Relaxed structures from a DFT study of these cases:
- interstitial Cl in ZrSi2 (Cmcm)
- a neutral Si vacancy in ZrSi2 (Cmcm); the lowest of the inequivalent Si sites
- Cl trapped at a vacancy of Si in ZrSi2 (Cmcm); the lowest of the inequivalent Si sites
- a neutral Zr vacancy in ZrSi2 (Cmcm)
- Cl trapped at a vacancy of Zr in ZrSi2 (Cmcm)
- Cl migration by the interstitial mechanism in ZrSi2 (Cmcm); at rest Cl takes a site of Si and pushes that atom out

They can include metastable forms, forms that only their symmetry keeps from distorting, and reference structures, such as a clean host or a free molecule. Many lattices were held, and may come from another functional. Learned potentials proposed many of the starting structures, and made any amorphous part.

A supercell (1 Cl, 80 Si and 40 Zr atoms), relaxed in r2SCAN:
121
Lattice="-9.219 -7.4335 -7.3321 -9.219 -7.4335 7.3321 -9.219 7.4335 7.3321" pbc="T T T"
Si -11.059 -6.683 -4.582
Si -14.743 -8.179 -2.753
Zr -12.908 -5.84 -2.752
Si -11.066 -8.197 -2.744
Zr -9.225 -5.836 -2.747
Si -14.779 -3.725 -2.732
Si -11.072 -3.712 -2.733
Si -7.352 -3.71 -2.725
Si -14.711 -11.144 -0.917
Zr -16.559 -8.988 -0.917
Zr -12.903 -9.005 -0.917
Si -14.743 -6.659 -0.917
Si -11.069 -6.659 -0.917
Si -16.601 -3.72 -0.917
Si -12.914 -3.699 -0.917
Si -9.226 -3.688 -0.917
Si -5.526 -3.709 -0.917
Zr -14.759 -1.575 -0.917
Zr -11.07 -1.564 -0.917
Zr -7.37 -1.568 -0.917
Zr -3.692 -1.6 -0.917
Zr -18.412 -13.319 0.914
Si -18.435 -8.209 0.915
Si -14.743 -8.179 0.919
Si -11.066 -8.197 0.911
Zr -16.607 -5.865 0.905
Zr -12.908 -5.841 0.919
Zr -9.225 -5.836 0.914
Si -18.462 -3.738 0.905
Si -14.779 -3.725 0.898
Si -11.072 -3.712 0.899
Si -7.352 -3.709 0.891
Si -16.598 -0.768 0.927
Si -12.919 -0.76 0.915
Si -9.216 -0.767 0.92
Si -5.524 -0.735 0.913
Si -16.542 -11.162 0.956
Si -1.844 -0.87 0.96
Zr -12.912 -9.01 2.746
Si -18.439 -6.668 2.747
Si -11.06 -6.683 2.749
Si -14.752 -6.643 2.75
Si -16.632 -3.721 2.718
Si -9.164 -3.712 2.724
Si -5.51 -3.712 2.729
Zr -11.073 -1.553 2.733
Zr -7.363 -1.575 2.746
Si -16.597 0.792 2.747
Si -12.91 0.783 2.747
Si -5.533 0.791 2.749
Si -18.382 -11.146 2.774
Si -14.729 -11.146 2.77
Zr -20.293 -8.987 2.765
Zr -16.582 -9.009 2.753
Si -20.284 -3.718 2.751
Si -12.95 -3.703 2.76
Zr -18.448 -1.583 2.751
Zr -14.769 -1.562 2.751
Zr -3.693 -1.576 2.752
Si -9.219 0.766 2.752
Si -11.015 -3.727 4.288
Si -14.932 -3.721 4.437
Si -11.063 -8.305 4.538
Zr -12.858 -5.892 4.549
Si -7.323 -3.729 4.542
Si -22.138 -8.194 4.583
Si -18.435 -8.201 4.578
Si -14.743 -8.169 4.585
Zr -23.958 -5.859 4.583
Zr -20.281 -5.864 4.582
Zr -16.613 -5.869 4.582
Zr -9.193 -5.885 4.585
Si -22.118 -3.722 4.585
Si -18.458 -3.727 4.579
Si -9.216 -0.775 4.584
Si -16.642 -0.711 4.577
Si -12.917 -0.726 4.58
Zr -14.756 1.583 4.586
Zr -11.064 1.573 4.579
Zr -7.388 1.569 4.593
Si -12.905 3.703 4.577
Si -9.243 3.696 4.593
Si -11.055 -6.937 6.415
Si -25.789 -6.692 6.415
Si -22.125 -6.666 6.415
Si -18.441 -6.677 6.415
Si -14.715 -6.615 6.415
Si -11.029 -4.634 6.415
Si -20.278 -3.713 6.415
Si -16.58 -3.699 6.415
Si -8.889 -3.694 6.415
Cl -13.146 -3.147 6.415
Zr -10.994 -1.691 6.415
Zr -18.451 -1.571 6.415
Zr -14.921 -1.472 6.415
Si -9.231 0.741 6.415
Si -16.637 0.837 6.415
Si -12.907 0.761 6.415
Si -11.063 3.704 6.415
Zr -9.211 5.826 6.415
Zr -23.958 -5.859 8.248
Zr -20.281 -5.864 8.248
Zr -16.614 -5.869 8.249
Si -22.118 -3.722 8.245
Zr -14.756 1.583 8.245
Zr -12.857 -5.892 8.28
Si -18.458 -3.727 8.251
Si -16.642 -0.711 8.253
Si -12.917 -0.726 8.251
Zr -11.064 1.573 8.251
Si -12.905 3.703 8.254
Si -14.933 -3.721 8.394
Si -11.014 -3.728 8.544
Si -20.284 -3.719 10.079
Si -16.632 -3.721 10.113
Si -12.95 -3.704 10.071
Zr -18.448 -1.583 10.079
Zr -14.769 -1.561 10.079
Si -16.597 0.792 10.083
Si -12.91 0.783 10.084
Si -16.598 -0.769 11.903

A supercell (1 Cl, 80 Si and 40 Zr atoms), relaxed in r2SCAN:
121
Lattice="-9.219 -7.4335 -7.3321 -9.219 -7.4335 7.3321 -9.219 7.4335 7.3321" pbc="T T T"
Si -11.063 -6.705 -4.562
Si -14.756 -8.194 -2.746
Si -11.063 -8.225 -2.736
Zr -12.913 -5.866 -2.738
Zr -9.214 -5.865 -2.738
Si -14.778 -3.732 -2.727
Si -11.064 -3.734 -2.713
Si -7.349 -3.732 -2.727
Si -14.73 -11.142 -0.917
Zr -16.586 -8.993 -0.928
Zr -12.912 -9.008 -0.916
Si -14.754 -6.662 -0.914
Si -11.063 -6.675 -0.915
Si -16.625 -3.723 -0.931
Si -12.916 -3.705 -0.924
Si -9.211 -3.705 -0.924
Si -5.502 -3.723 -0.931
Zr -14.771 -1.578 -0.94
Zr -11.063 -1.568 -0.924
Zr -7.356 -1.578 -0.94
Zr -3.693 -1.607 -0.916
Si -18.446 -8.219 0.916
Si -14.759 -8.193 0.914
Si -11.063 -8.193 0.923
Zr -16.617 -5.869 0.912
Zr -12.908 -5.865 0.908
Zr -9.219 -5.865 0.909
Si -18.447 -3.741 0.919
Si -14.791 -3.731 0.878
Si -11.063 -3.718 0.924
Si -7.337 -3.731 0.879
Si -16.597 -0.767 0.92
Si -5.53 -0.767 0.92
Si -12.937 -0.74 0.877
Si -9.19 -0.74 0.877
Zr -18.435 -13.322 0.956
Si -16.562 -11.169 0.968
Si -1.845 -0.88 0.97
Si -13.072 -3.707 2.58
Si -9.056 -3.707 2.581
Zr -11.063 -1.472 2.593
Zr -12.915 -9.012 2.737
Si -18.431 -6.671 2.749
Si -14.748 -6.655 2.743
Si -16.619 -3.722 2.728
Si -5.508 -3.722 2.728
Zr -14.758 -1.57 2.732
Zr -7.369 -1.57 2.732
Si -12.908 0.796 2.721
Si -9.219 0.796 2.721
Si -18.389 -11.154 2.802
Si -14.726 -11.15 2.769
Zr -20.283 -8.988 2.781
Zr -16.587 -9.013 2.752
Si -11.064 -6.649 2.776
Si -20.282 -3.721 2.754
Zr -18.426 -1.59 2.764
Zr -3.701 -1.59 2.764
Si -16.586 0.761 2.756
Si -5.541 0.761 2.756
Cl -11.064 -3.208 4.317
Si -11.063 -8.293 4.541
Si -14.74 -3.726 4.534
Si -7.386 -3.726 4.534
Si -22.14 -8.189 4.585
Si -18.425 -8.189 4.585
Si -14.734 -8.181 4.581
Zr -23.975 -5.851 4.576
Zr -20.283 -5.86 4.578
Zr -16.59 -5.85 4.576
Zr -12.936 -5.883 4.627
Zr -9.19 -5.884 4.627
Si -22.128 -3.729 4.581
Si -18.438 -3.729 4.581
Si -16.59 -0.76 4.586
Si -12.904 -0.716 4.56
Si -9.223 -0.717 4.56
Zr -14.738 1.571 4.587
Zr -11.064 1.582 4.569
Zr -7.389 1.571 4.587
Si -12.898 3.701 4.578
Si -9.229 3.701 4.578
Si -11.063 -6.929 6.433
Si -25.81 -6.673 6.423
Si -14.755 -6.673 6.423
Si -22.136 -6.641 6.4
Si -18.429 -6.64 6.399
Si -20.282 -3.71 6.412
Si -16.616 -3.708 6.415
Zr -11.064 -1.675 6.441
Zr -18.434 -1.575 6.416
Zr -14.76 -1.559 6.405
Si -16.592 0.772 6.418
Si -12.892 0.752 6.419
Si -9.236 0.751 6.419
Si -11.063 3.702 6.418
Zr -9.215 5.827 6.416
Si -11.063 -4.625 6.465
Si -13.211 -3.729 6.455
Si -8.916 -3.729 6.455
Zr -23.966 -5.848 8.25
Zr -20.283 -5.833 8.222
Zr -16.599 -5.848 8.25
Si -22.126 -3.716 8.239
Si -18.439 -3.716 8.239
Si -16.587 -0.759 8.246
Si -12.9 -0.785 8.248
Zr -14.729 1.564 8.244
Zr -12.911 -5.888 8.288
Si -14.784 -3.736 8.3
Zr -11.063 1.562 8.255
Si -12.899 3.693 8.251
Si -11.063 -3.713 8.592
Si -20.283 -3.711 10.07
Si -16.62 -3.716 10.101
Si -12.957 -3.72 10.135
Zr -18.431 -1.579 10.069
Zr -14.759 -1.579 10.085
Si -16.598 0.778 10.075
Si -12.915 0.762 10.081
Si -16.612 -0.748 11.914

A supercell (1 Cl, 80 Si and 40 Zr atoms), relaxed in r2SCAN:
121
Lattice="-9.219 -7.4335 -7.3321 -9.219 -7.4335 7.3321 -9.219 7.4335 7.3321" pbc="T T T"
Si -11.079 -6.684 -4.592
Zr -12.917 -5.854 -2.762
Zr -9.226 -5.879 -2.781
Si -14.792 -3.721 -2.759
Si -11.096 -3.721 -2.765
Si -7.326 -3.733 -2.754
Si -14.74 -8.203 -2.75
Si -11.07 -8.211 -2.75
Si -9.223 -3.743 -1.152
Si -12.957 -3.708 -0.973
Si -14.729 -11.14 -0.918
Zr -16.565 -8.968 -0.908
Zr -12.895 -8.999 -0.907
Si -14.747 -6.669 -0.921
Si -11.073 -6.667 -0.929
Si -16.618 -3.719 -0.926
Si -5.493 -3.728 -0.944
Zr -14.769 -1.583 -0.933
Zr -11.064 -1.573 -0.925
Zr -7.378 -1.592 -0.904
Zr -3.684 -1.606 -0.914
Zr -9.23 -5.814 0.84
Zr -18.438 -13.294 0.927
Si -18.429 -8.2 0.931
Si -14.755 -8.199 0.923
Si -11.054 -8.181 0.923
Zr -16.608 -5.868 0.909
Zr -12.937 -5.899 0.91
Si -11.357 -3.772 0.869
Si -18.442 -3.733 0.914
Si -14.773 -3.727 0.919
Si -16.6 -0.763 0.917
Si -12.929 -0.774 0.9
Si -5.52 -0.762 0.919
Si -1.846 -0.845 0.946
Si -9.212 -0.574 0.91
Si -16.546 -11.159 0.974
Si -7.091 -3.784 0.952
Si -9.214 -2.953 1.116
Zr -12.908 -9.005 2.747
Si -16.636 -3.714 2.723
Si -13.05 -3.727 2.708
Zr -14.788 -1.571 2.74
Zr -11.063 -1.56 2.664
Zr -7.336 -1.564 2.726
Si -16.588 0.772 2.741
Si -5.542 0.753 2.742
Si -18.407 -11.146 2.766
Si -14.71 -11.147 2.761
Zr -20.276 -8.988 2.782
Zr -16.585 -9.013 2.764
Si -18.432 -6.656 2.751
Si -14.762 -6.664 2.751
Si -11.039 -6.659 2.76
Si -20.276 -3.72 2.753
Si -5.483 -3.725 2.781
Zr -18.441 -1.579 2.752
Zr -3.684 -1.591 2.758
Si -12.889 0.704 2.765
Si -9.22 0.831 2.777
Cl -10.144 -3.716 3.668
Si -11.064 -8.265 4.557
Si -22.134 -8.205 4.592
Si -18.424 -8.183 4.593
Si -14.742 -8.187 4.592
Zr -23.934 -5.862 4.594
Zr -20.281 -5.855 4.582
Zr -12.947 -5.871 4.607
Zr -16.6 -5.843 4.576
Si -22.085 -3.72 4.611
Si -18.445 -3.714 4.581
Si -14.801 -3.709 4.552
Si -7.234 -3.707 4.625
Si -12.859 -0.886 4.587
Si -9.245 -0.775 4.574
Si -16.604 -0.749 4.579
Zr -14.733 1.563 4.584
Zr -11.069 1.574 4.584
Zr -7.376 1.571 4.587
Si -12.884 3.703 4.57
Si -9.221 3.704 4.586
Zr -9.22 -5.873 4.669
Si -11.069 -4.481 6.219
Si -11.072 -6.86 6.423
Si -25.792 -6.66 6.434
Si -22.122 -6.671 6.417
Si -14.763 -6.672 6.414
Si -18.438 -6.588 6.388
Si -20.279 -3.701 6.419
Si -16.625 -3.691 6.416
Si -13.193 -3.65 6.381
Zr -18.442 -1.555 6.418
Zr -14.795 -1.532 6.419
Si -12.886 0.699 6.394
Si -9.23 0.746 6.411
Si -16.601 0.787 6.408
Si -11.062 3.702 6.416
Zr -9.22 5.834 6.418
Si -8.927 -3.662 6.464
Zr -11.054 -1.62 6.494
Zr -20.283 -5.834 8.248
Zr -16.599 -5.828 8.248
Zr -12.906 -5.842 8.237
Si -18.441 -3.702 8.249
Zr -14.707 1.532 8.247
Zr -11.06 1.554 8.248
Si -12.877 3.691 8.25
Zr -23.953 -5.851 8.267
Si -22.103 -3.715 8.26
Si -14.79 -3.706 8.278
Si -12.901 -0.787 8.258
Si -16.616 -0.699 8.272
Si -11.061 -3.691 8.487
Si -20.281 -3.704 10.08
Si -16.618 -3.703 10.095
Si -12.958 -3.701 10.087
Zr -18.433 -1.574 10.082
Zr -14.77 -1.564 10.082
Si -12.899 0.749 10.087
Si -16.643 0.886 10.078
Si -16.614 -0.704 11.9

A supercell (1 Cl, 80 Si and 40 Zr atoms), relaxed in r2SCAN:
121
Lattice="-9.219 -7.4335 -7.3321 -9.219 -7.4335 7.3321 -9.219 7.4335 7.3321" pbc="T T T"
Si -11.061 -6.667 -4.586
Si -11.058 -8.21 -2.76
Zr -12.916 -5.857 -2.763
Zr -9.215 -5.852 -2.764
Si -14.79 -3.719 -2.756
Si -11.064 -3.722 -2.772
Si -7.352 -3.727 -2.776
Si -14.735 -8.188 -2.748
Si -12.963 -3.713 -0.967
Zr -11.061 -1.552 -0.956
Si -14.683 -11.142 -0.866
Zr -16.553 -8.997 -0.905
Zr -12.892 -9.011 -0.92
Si -14.752 -6.661 -0.919
Si -11.065 -6.682 -0.938
Si -16.615 -3.704 -0.92
Si -9.176 -3.706 -0.948
Si -5.56 -3.715 -0.886
Zr -14.762 -1.572 -0.923
Zr -7.366 -1.573 -0.927
Zr -3.693 -1.575 -0.912
Si -11.063 -3.702 0.612
Zr -18.441 -13.285 0.91
Si -16.547 -11.15 0.93
Si -18.427 -8.201 0.925
Si -14.743 -8.197 0.914
Si -11.066 -8.248 0.891
Zr -12.919 -5.877 0.876
Zr -9.247 -5.874 0.873
Zr -16.598 -5.849 0.916
Si -18.435 -3.712 0.918
Si -14.768 -3.727 0.878
Si -7.368 -3.723 0.918
Si -16.585 -0.762 0.923
Si -12.917 -0.774 0.898
Si -9.216 -0.807 0.917
Si -5.533 -0.766 0.913
Si -1.846 -0.768 0.916
Si -18.438 -11.138 2.745
Si -11.07 -6.792 2.748
Si -14.757 -6.668 2.746
Si -20.27 -3.709 2.743
Si -13.068 -3.718 2.66
Si -5.503 -3.714 2.714
Zr -18.432 -1.571 2.749
Zr -11.065 -1.56 2.687
Zr -3.681 -1.578 2.749
Si -16.59 0.778 2.745
Si -9.227 0.762 2.744
Si -14.725 -11.147 2.763
Zr -20.28 -8.997 2.757
Zr -16.586 -9.012 2.752
Zr -12.907 -9.018 2.753
Si -18.434 -6.661 2.751
Si -10.691 -4.39 2.767
Si -16.601 -3.707 2.755
Zr -14.755 -1.573 2.759
Zr -7.339 -1.567 2.773
Si -12.893 0.747 2.75
Si -5.553 0.76 2.757
Si -9.228 -3.102 4.096
Zr -12.946 -5.873 4.546
Si -22.132 -8.193 4.578
Si -18.428 -8.197 4.574
Si -14.752 -8.195 4.581
Si -11.067 -8.245 4.602
Zr -23.929 -5.881 4.58
Zr -20.272 -5.858 4.582
Zr -16.607 -5.861 4.584
Zr -9.177 -5.866 4.582
Si -22.096 -3.723 4.578
Si -18.438 -3.722 4.578
Si -14.8 -3.728 4.612
Si -7.078 -3.746 4.599
Si -16.594 -0.751 4.583
Si -12.894 -0.755 4.595
Si -9.247 -0.685 4.593
Zr -14.741 1.575 4.58
Zr -11.062 1.585 4.59
Zr -7.39 1.589 4.589
Si -12.903 3.707 4.592
Si -9.24 3.72 4.603
Cl -11.666 -3.702 5.219
Si -25.791 -6.656 6.429
Si -22.118 -6.665 6.416
Si -18.436 -6.688 6.421
Si -14.751 -6.662 6.419
Si -11.078 -6.681 6.409
Si -20.276 -3.715 6.413
Si -16.634 -3.719 6.427
Zr -18.438 -1.572 6.416
Zr -14.793 -1.572 6.445
Si -16.591 0.785 6.41
Si -12.902 0.769 6.431
Si -9.223 0.791 6.442
Si -11.068 3.729 6.424
Zr -9.218 5.867 6.426
Si -9.1 -3.701 6.541
Zr -11.057 -1.554 6.482
Si -13.212 -3.709 6.722
Zr -20.28 -5.868 8.248
Zr -14.734 1.572 8.246
Si -12.885 3.716 8.232
Zr -23.953 -5.857 8.256
Zr -16.619 -5.873 8.262
Zr -12.929 -5.86 8.287
Si -22.097 -3.722 8.268
Si -18.455 -3.724 8.258
Si -11.089 -3.719 8.303
Si -12.918 -0.769 8.26
Si -16.614 -0.73 8.258
Zr -11.059 1.59 8.261
Si -14.902 -3.716 8.384
Si -20.285 -3.717 10.092
Si -16.657 -3.704 10.124
Si -12.924 -3.691 10.11
Zr -18.454 -1.572 10.084
Zr -14.777 -1.554 10.103
Si -16.608 0.83 10.076
Si -12.893 0.769 10.08
Si -16.616 -0.716 11.909

A supercell (1 Cl, 80 Si and 40 Zr atoms), relaxed in r2SCAN:
121
Lattice="-9.219 -7.4335 -7.3321 -9.219 -7.4335 7.3321 -9.219 7.4335 7.3321" pbc="T T T"
Si -11.048 -6.674 -4.571
Si -14.736 -8.202 -2.749
Si -11.039 -8.206 -2.749
Zr -12.9 -5.865 -2.749
Zr -9.195 -5.842 -2.749
Si -14.758 -3.737 -2.749
Si -11.07 -3.724 -2.749
Si -7.466 -3.632 -2.749
Si -14.733 -11.136 -0.931
Zr -16.558 -9.024 -0.898
Zr -12.893 -9.007 -0.922
Si -14.751 -6.671 -0.924
Si -11.048 -6.674 -0.926
Si -16.609 -3.718 -0.924
Si -12.911 -3.72 -0.927
Si -9.219 -3.702 -0.92
Si -5.549 -3.621 -0.878
Zr -14.75 -1.583 -0.925
Zr -11.071 -1.575 -0.904
Zr -7.375 -1.527 -0.925
Zr -3.686 -1.526 -0.902
Zr -18.429 -13.315 0.93
Si -16.603 -11.138 0.932
Si -14.741 -8.189 0.917
Si -11.05 -8.199 0.908
Zr -16.608 -5.878 0.898
Zr -12.903 -5.884 0.905
Zr -9.211 -5.88 0.906
Si -14.752 -3.775 0.88
Si -11.068 -3.79 0.867
Si -18.449 -3.734 0.908
Si -7.385 -3.703 0.903
Si -16.619 -0.756 0.886
Si -5.523 -0.755 0.918
Si -1.831 -0.765 0.927
Si -9.178 -0.746 0.883
Si -18.395 -8.178 0.952
Si -12.921 -0.717 0.954
Zr -14.836 -1.68 2.609
Zr -10.91 -1.728 2.563
Si -14.767 -11.055 2.713
Zr -20.29 -9.009 2.738
Zr -12.905 -8.96 2.736
Si -11.051 -6.662 2.743
Si -18.461 -6.64 2.75
Si -14.755 -6.641 2.744
Si -16.624 -3.765 2.748
Si -9.168 -3.764 2.731
Si -20.277 -3.718 2.742
Si -12.9 -3.729 2.749
Zr -7.34 -1.59 2.733
Si -16.589 0.775 2.73
Si -13.092 0.945 2.704
Si -18.438 -11.136 2.755
Zr -16.594 -8.961 2.759
Si -5.514 -3.701 2.766
Zr -18.418 -1.592 2.752
Zr -3.675 -1.574 2.757
Si -9.248 0.717 2.778
Si -5.532 0.763 2.759
Si -22.131 -8.188 4.583
Si -18.46 -8.184 4.583
Si -14.749 -8.182 4.583
Si -11.058 -8.197 4.584
Zr -23.958 -5.872 4.583
Zr -20.297 -5.865 4.583
Zr -16.608 -5.888 4.583
Zr -12.904 -5.878 4.584
Zr -9.206 -5.894 4.583
Si -14.741 -3.77 4.583
Si -11.022 -3.795 4.584
Si -22.12 -3.727 4.583
Si -18.432 -3.738 4.583
Si -7.357 -3.739 4.583
Si -9.077 -0.875 4.583
Si -16.537 -0.721 4.584
Cl -11.745 -0.71 4.588
Si -13.836 -0.497 4.584
Zr -7.391 1.564 4.583
Zr -11.137 1.726 4.583
Zr -14.86 1.835 4.583
Si -9.22 3.725 4.583
Si -12.924 3.813 4.583
Si -25.823 -6.68 6.394
Si -22.133 -6.673 6.415
Si -11.051 -6.661 6.424
Si -18.461 -6.641 6.417
Si -14.756 -6.641 6.423
Si -16.624 -3.765 6.419
Si -9.166 -3.767 6.437
Si -20.277 -3.717 6.424
Si -12.899 -3.729 6.419
Zr -18.418 -1.591 6.415
Si -9.247 0.717 6.388
Si -16.59 0.775 6.437
Si -11.085 3.764 6.422
Zr -9.226 5.864 6.412
Si -13.095 0.955 6.46
Zr -14.837 -1.68 6.558
Zr -10.905 -1.731 6.606
Zr -24.014 -5.815 8.202
Si -22.135 -3.701 8.247
Si -12.92 -0.714 8.208
Zr -11.086 1.575 8.223
Zr -20.305 -5.857 8.275
Zr -16.609 -5.879 8.269
Zr -12.903 -5.885 8.262
Si -14.752 -3.775 8.286
Si -11.068 -3.792 8.301
Si -18.449 -3.734 8.258
Si -16.62 -0.755 8.281
Zr -14.797 1.619 8.298
Si -12.916 3.732 8.251
Si -20.304 -3.67 10.076
Si -16.609 -3.718 10.091
Si -12.911 -3.72 10.094
Zr -18.445 -1.569 10.087
Zr -14.75 -1.583 10.09
Si -16.605 0.753 10.105
Si -12.914 0.76 10.083
Si -16.594 -0.797 11.915

A supercell (1 Cl, 80 Si and 40 Zr atoms), relaxed in r2SCAN:
121
Lattice="-9.219 -7.4335 -7.3321 -9.219 -7.4335 7.3321 -9.219 7.4335 7.3321" pbc="T T T"
Si -11.058 -6.656 -4.579
Si -14.749 -8.196 -2.755
Si -11.053 -8.188 -2.752
Zr -12.917 -5.87 -2.745
Zr -9.212 -5.861 -2.743
Si -14.77 -3.743 -2.739
Si -11.093 -3.737 -2.719
Si -7.375 -3.723 -2.73
Si -16.528 -12.025 -0.965
Si -14.42 -11.091 -0.93
Zr -16.575 -9.1 -0.919
Zr -12.868 -8.964 -0.918
Si -14.765 -6.687 -0.913
Si -11.053 -6.656 -0.92
Si -16.618 -3.733 -0.933
Si -12.924 -3.723 -0.924
Si -9.216 -3.707 -0.929
Si -5.497 -3.705 -0.944
Zr -14.754 -1.602 -0.923
Zr -11.072 -1.587 -0.909
Zr -7.365 -1.565 -0.932
Zr -3.673 -1.558 -0.923
Zr -18.422 -13.289 0.932
Si -18.434 -8.212 0.926
Si -14.76 -8.208 0.917
Si -11.052 -8.174 0.922
Zr -16.614 -5.871 0.913
Zr -12.918 -5.878 0.905
Zr -9.202 -5.866 0.899
Si -18.436 -3.733 0.916
Si -14.783 -3.74 0.902
Si -11.089 -3.747 0.921
Si -7.339 -3.717 0.865
Si -12.912 -0.766 0.922
Si -9.235 -0.77 0.903
Si -5.519 -0.755 0.9
Si -1.837 -0.753 0.92
Si -16.591 -0.854 0.96
Si -16.65 -11.098 1.189
Si -9.095 -3.687 2.541
Si -13.063 -3.724 2.611
Si -20.257 -3.717 2.728
Si -16.614 -3.718 2.74
Si -5.471 -3.704 2.702
Zr -11.068 -1.609 2.705
Zr -3.674 -1.567 2.74
Zr -7.353 -1.519 2.696
Si -16.59 0.751 2.747
Si -12.903 0.754 2.75
Si -5.532 0.772 2.744
Si -18.48 -11.138 2.832
Si -14.707 -11.133 2.79
Zr -20.294 -9.019 2.761
Zr -16.588 -8.972 2.8
Zr -12.894 -8.992 2.754
Si -18.443 -6.664 2.755
Si -14.75 -6.661 2.752
Si -11.044 -6.633 2.758
Zr -18.444 -1.58 2.757
Zr -14.76 -1.575 2.757
Si -9.245 0.741 2.751
Si -7.378 -3.639 4.266
Si -22.067 -3.715 4.535
Si -22.13 -8.188 4.581
Si -18.452 -8.191 4.594
Si -14.737 -8.183 4.589
Si -11.051 -8.165 4.575
Zr -20.273 -5.857 4.581
Zr -16.594 -5.852 4.584
Zr -23.966 -5.841 4.581
Zr -12.958 -5.829 4.585
Zr -9.106 -5.818 4.598
Cl -11.046 -3.762 4.586
Si -18.433 -3.722 4.581
Si -14.73 -3.714 4.584
Si -16.595 -0.763 4.587
Si -12.888 -0.781 4.581
Si -9.239 -0.797 4.581
Zr -14.743 1.583 4.578
Zr -11.062 1.582 4.58
Zr -7.389 1.563 4.579
Si -12.886 3.717 4.593
Si -9.217 3.702 4.584
Si -25.805 -6.918 6.412
Si -22.121 -6.672 6.419
Si -18.445 -6.659 6.415
Si -14.752 -6.65 6.412
Si -11.054 -6.653 6.414
Si -20.252 -3.707 6.414
Si -16.611 -3.712 6.427
Zr -18.433 -1.567 6.416
Zr -14.772 -1.563 6.422
Si -9.229 0.721 6.412
Si -16.584 0.768 6.417
Si -12.902 0.752 6.41
Si -11.055 3.722 6.416
Zr -9.224 5.844 6.413
Zr -11.097 -1.57 6.471
Si -13.087 -3.714 6.561
Si -9.342 -3.577 6.775
Zr -23.983 -5.825 8.232
Zr -20.283 -5.847 8.245
Si -18.435 -3.72 8.249
Si -16.589 -0.769 8.245
Zr -14.73 1.58 8.238
Zr -11.058 1.572 8.249
Si -12.876 3.715 8.224
Zr -16.617 -5.861 8.255
Zr -12.923 -5.871 8.264
Si -22.082 -3.711 8.29
Si -14.793 -3.724 8.275
Si -11.175 -3.74 8.315
Si -12.915 -0.762 8.257
Si -20.265 -3.707 10.097
Si -16.621 -3.721 10.103
Si -12.943 -3.718 10.13
Zr -18.443 -1.567 10.079
Zr -14.753 -1.584 10.089
Si -16.582 0.753 10.08
Si -12.906 0.776 10.083
Si -16.592 -0.846 11.873

A supercell (1 Cl, 80 Si and 40 Zr atoms), relaxed in r2SCAN:
121
Lattice="-9.219 -7.4335 -7.3321 -9.219 -7.4335 7.3321 -9.219 7.4335 7.3321" pbc="T T T"
Si -11.065 -6.658 -4.577
Si -11.067 -8.201 -2.75
Si -14.754 -8.202 -2.747
Zr -12.926 -5.862 -2.746
Zr -9.218 -5.899 -2.714
Si -14.779 -3.721 -2.727
Si -11.112 -3.738 -2.704
Si -7.327 -3.738 -2.722
Si -14.644 -11.148 -0.949
Zr -16.579 -9.016 -0.907
Zr -12.893 -8.999 -0.919
Si -14.76 -6.669 -0.919
Si -11.076 -6.67 -0.913
Si -16.625 -3.698 -0.935
Si -12.937 -3.712 -0.906
Si -9.214 -3.719 -0.908
Si -5.479 -3.708 -0.924
Zr -14.761 -1.571 -0.921
Zr -11.061 -1.595 -0.908
Zr -7.37 -1.583 -0.934
Zr -3.68 -1.552 -0.925
Zr -18.433 -13.198 0.933
Si -16.306 -11.195 0.868
Si -18.516 -10.295 0.946
Si -14.748 -8.192 0.913
Si -11.064 -8.193 0.919
Si -18.456 -7.962 0.921
Zr -12.924 -5.869 0.906
Zr -9.205 -5.875 0.901
Zr -16.614 -5.837 0.91
Si -11.068 -3.75 0.94
Si -18.443 -3.696 0.913
Si -14.785 -3.715 0.9
Si -7.337 -3.73 0.887
Si -12.892 -0.794 0.919
Si -9.224 -0.786 0.915
Si -5.546 -0.778 0.908
Si -16.599 -0.736 0.917
Si -1.835 -0.733 0.913
Si -13.069 -3.714 2.618
Si -9.056 -3.72 2.595
Zr -16.608 -9.037 2.726
Zr -12.899 -8.994 2.749
Si -11.071 -6.643 2.747
Si -20.27 -3.693 2.746
Si -16.624 -3.693 2.738
Si -5.464 -3.708 2.706
Zr -14.772 -1.558 2.746
Zr -11.058 -1.622 2.725
Zr -7.357 -1.566 2.737
Zr -3.68 -1.561 2.743
Si -5.553 0.748 2.749
Si -16.594 0.785 2.746
Si -14.69 -11.151 2.787
Zr -20.282 -9.026 2.755
Si -14.767 -6.672 2.754
Si -18.442 -6.58 2.794
Zr -18.439 -1.556 2.75
Si -12.877 0.718 2.757
Si -9.236 0.735 2.753
Si -18.444 -11.199 3.058
Zr -9.137 -5.871 4.54
Si -7.289 -3.712 4.467
Si -22.12 -8.209 4.585
Si -18.437 -8.189 4.579
Si -14.764 -8.207 4.57
Si -11.066 -8.168 4.578
Zr -23.942 -5.851 4.576
Zr -20.282 -5.85 4.592
Zr -16.592 -5.84 4.59
Zr -12.981 -5.835 4.581
Si -22.087 -3.709 4.559
Si -18.441 -3.709 4.58
Si -14.753 -3.704 4.559
Cl -11.061 -3.708 4.631
Si -16.593 -0.752 4.581
Si -12.878 -0.811 4.591
Si -9.239 -0.786 4.591
Zr -14.726 1.574 4.582
Zr -11.066 1.597 4.57
Zr -7.383 1.585 4.575
Si -12.888 3.725 4.592
Si -9.224 3.727 4.582
Si -8.798 -3.889 6.295
Si -25.797 -6.657 6.418
Si -22.11 -6.69 6.419
Si -18.44 -6.674 6.418
Si -14.774 -6.683 6.409
Si -11.056 -6.641 6.412
Si -20.268 -3.707 6.417
Si -16.626 -3.704 6.428
Zr -18.439 -1.561 6.416
Zr -14.782 -1.561 6.419
Si -12.878 0.727 6.409
Si -16.575 0.767 6.424
Si -9.235 0.825 6.366
Si -11.056 3.749 6.413
Zr -9.219 5.883 6.407
Si -13.151 -3.739 6.522
Zr -11.062 -1.616 6.491
Zr -20.273 -5.855 8.246
Si -11.417 -3.785 8.239
Si -22.086 -3.718 8.246
Si -16.588 -0.768 8.249
Zr -14.713 1.578 8.235
Si -12.881 3.729 8.235
Zr -23.907 -5.886 8.259
Zr -16.626 -5.862 8.256
Zr -12.964 -5.911 8.264
Si -18.444 -3.711 8.252
Si -14.825 -3.722 8.276
Si -12.914 -0.775 8.254
Zr -11.065 1.607 8.251
Si -20.27 -3.697 10.078
Si -16.631 -3.709 10.105
Si -12.961 -3.713 10.134
Zr -18.439 -1.553 10.083
Zr -14.766 -1.575 10.096
Si -16.563 0.767 10.068
Si -12.895 0.752 10.086
Si -16.585 -0.753 11.915
